Calculated properties

1. H–Si(100)(2×1) with one Si–H bond per dimer atom, surface Si atom (bonded to H and 2 Si, and to F of the adsorbate; 0.1 Å above the adsorbate-free surface's top heavy atom) beside adsorbed atomic F, at a coverage of 0.85/nm²: r²SCAN on r²SCAN+rVV10 geometries (remark: a bond of the surface opens) ground-state q_Bader(Si) 1.40 e, Si Bader charge (core-hole state, incl. hole charge) 0.41 e